Crystal  Case  Theory  Remark  ΔE vs. Pca2_1 [meV per formula unit]
aluminum–germanium co-doped tetragonal Hf$_{0.5}$Zr$_{0.5}$O$_2$ (P42/nmc), on 12.5% and 6.25% of cation sites respectively, with 3.12% of O sites vacant as compensation  stress-free, one quasi-random Hf13Zr13Al4Ge2O62 cell  r2SCAN+rVV10  this method missed its lab check; the polar phase is strongly distorted; the tetragonal cell is distorted, and is tetragonal only on average  -85.1
antipolar orthorhombic (Pbca) HfO2 with Zr on 50% of the cation sites, with the dopants filling adjacent cation planes in turn, normal to the polar phase's a axis  stress-free, Hf16Zr16O64 cell  r2SCAN+rVV10  not checked against measurements  -17.1
Y/F co-substituted tetragonal Hf$_{0.5}$Zr$_{0.5}$O$_2$ of space group P42/nmc, with Y on 6.25% of cation sites and F on 3.12% of anion sites  stress-free, one quasi-random Hf15Zr15Y2O62F2 cell  PBEsol  the same calculation in r2SCAN+rVV10 missed its lab check  45.1
P21/c monoclinic phase of HfO$_2$ with Te dopants occupying 3.12% of cation sites  stress-free, one quasi-random Hf31TeO64 cell  r²SCAN  not checked against measurements  -63.1
HfO$_2$:Bi (12.5 cat%) in the monoclinic P21/c phase with compensating V_O on 3.12% of sites  stress-free, one quasi-random Hf28Bi4O62 cell  r2SCAN+rVV10  not checked against measurements  -10.4
La-doped tetragonal (P42/nmc) Hf$_{0.5}$Zr$_{0.5}$O$_2$ with La on 6.25% of cation sites and compensating vacancies on 1.56% of O sites  stress-free, one quasi-random Hf15Zr15La2O63 cell  r²SCAN  the same calculation in r2SCAN+rVV10 missed its lab check; the tetragonal cell is distorted, and is tetragonal only on average  18.8
antipolar orthorhombic Hf$_{0.5}$Zr$_{0.5}$O$_2$ (Pbca) with 3.12% of the cations replaced by Ga and 1.56% of the anions by F  stress-free, one quasi-random Zr16Hf15GaO63F cell  HSE06 on r2SCAN+rVV10 geometries  not checked against measurements  -4.3
O-deficient Sn-doped monoclinic ZrO$_2$ (P21/c), 6.25% of cations replaced by Sn and 3.12% of O sites vacant without charge compensation  stress-free, one quasi-random Zr30Sn2O62 cell  r2SCAN+rVV10  not checked against measurements  -16.3
antipolar orthorhombic (Pbca) HfO2 with Al on 12.5% of the cation sites and compensating vacancies on 3.12% of the O sites, with the dopants clustered on neighbouring sites  stress-free, Hf28Al4O62 cell  r2SCAN+rVV10  not checked against measurements  -15.1
HfO$_2$:Co (3.12 cat%) in the monoclinic P21/c phase with compensating V_O on 1.56% of sites  stress-free, one quasi-random Hf31CoO63 cell  HSE06 on r2SCAN+rVV10 geometries  not checked against measurements  -71.2
antipolar orthorhombic (Pbca) Hf0.5Zr0.5O2 with Ti on 9.38% of the cation sites  stress-free, one quasi-random Zr15Hf14Ti3O64 cell  HSE06 on r2SCAN+rVV10 geometries  not checked against measurements  1.1
Yb-substituted Pbca ZrO$_2$ (antipolar orthorhombic), Yb/(all cations) = 18.8%, compensating O vacancy site fraction = 4.69%  stress-free, one quasi-random Zr26Yb6O61 cell  r²SCAN  not checked against measurements; the polar phase is strongly distorted; a more distorted form of the stress-free antipolar phase is lower  2.2
Sb-substituted Pbca Hf$_{0.5}$Zr$_{0.5}$O$_2$ (antipolar orthorhombic), Sb/(all cations) = 6.25%, compensating O vacancy site fraction = 1.56%  stress-free, one quasi-random Hf15Zr15Sb2O63 cell  r2SCAN+rVV10  not checked against measurements  -4.9
La/W-codoped HfO$_2$ in the antipolar Pbca phase, 6.25 cation% La and 3.12 cation% W  stress-free, one quasi-random Hf29La2WO64 cell  r²SCAN  not checked against measurements  -15.0
antipolar orthorhombic (Pbca) ZrO2 with Ga on 6.25% of the cation sites and compensating vacancies on 1.56% of the O sites  stress-free, one quasi-random Zr30Ga2O63 cell  HSE06 on r2SCAN+rVV10 geometries  not checked against measurements  11.8
Ni-substituted Pbca ZrO$_2$ (antipolar orthorhombic), Ni/(all cations) = 6.25%, compensating O vacancy site fraction = 3.12%  stress-free, one quasi-random Zr30Ni2O62 cell  r²SCAN  not checked against measurements  -4.1